At the PBEsol ΔSCF on r2SCAN+rVV10 geometries level, a C atom (in a molecule with no bond to the surface; bonded to H and 2 O) of intact adsorbed HCOOH on α-cristobalite SiO2(101) with 4.9 single silanols per nm² (coverage 0.61 per nm²) (remark: not checked against measurements; less sure, as electrons probably drifted into a level that the hole pulls down) shows a core-level C 1s binding-energy shift (relative to C bonded to H and 2 O in gaseous HCOOH) of -0.26 eV.
At the HSE06 ΔSCF on r2SCAN+rVV10 geometries level, a C atom (in a molecule with no bond to the surface; bonded to 2 C and N) of intact adsorbed aniline on (0001)-oriented α-Al2O3 with its surface hydroxylated to 15.3 bridging OH per nm² (coverage = 0.73/nm2) (remark: not checked against measurements) shows a core-level C 1s binding-energy shift (relative to C bonded to N and 2 C in gaseous aniline) of -0.61 eV.
According to r2SCAN ΔSCF on r2SCAN+rVV10 geometries, a C atom (bonded to 3 C and Ru; one of 2 alike) of intact adsorbed tricarbonyl(2,3-dimethylbutadiene)ruthenium on hydroxylated monoclinic HfO2(-111), with 2.3 terminal OH and 2.3 bridging OH per nm² (coverage 0.76 per nm²) (remark: not checked against measurements) has a core-level C 1s binding-energy shift (relative to C bonded to 3 C and Ru in gaseous Ru(dmbd)(CO)3) of -0.13 eV, an initial-state part of the C 1s shift (relative to C bonded to 3 C and Ru in gaseous Ru(dmbd)(CO)3) of 0.72 eV and a final-state (screening) part of the C 1s shift (relative to C bonded to 3 C and Ru in gaseous Ru(dmbd)(CO)3) of -0.85 eV.
At the PBEsol ΔSCF on r2SCAN+rVV10 geometries level, a C atom (bonded to 3 H and Si; C-Si 1.90 Å) of intact adsorbed SiMe4 on 0.25 ML O(fcc)/Ir(111)-(2×2) (coverage = 0.98/nm2) (remark: not checked against measurements) shows a core-level C 1s binding-energy shift (relative to C bonded to 3 H and Si in gaseous SiMe4, after adding the adsorbate-free surface's work function) of -0.92 eV.